First-principles data

Q: What does r2SCAN+D3(BJ) give for monoclinic MgZn2STeSe (#5) (remark: doubtful: it includes the strain energy of another functional's geometry)?
A: The mixing enthalpy with respect to Imm2 MgZn2SSe2 and Imm2 MgZn2STe2 is 8.12 meV atom⁻¹.